{"formula": "GaGeSe", "sg": "R3̄m, no. 166", "case": "start: r²SCAN", "xc": "derived from G0W0@r²SCAN", "calculated mismatch between the G0W0 gap and 1.7 eV [eV]": 0.38}
{"formula": "MgS₄Ta₂", "sg": "Imm2, no. 44", "xc": "derived from G0W0@r²SCAN", "calculated mismatch between the G0W0 gap and 1.7 eV [eV]": 1.09}